Compound  Space group  System  Method  Surface energy σ [J/m2]
Ti2Mn3Si  P63/mmc  (10-10) surface  r2SCAN  2.34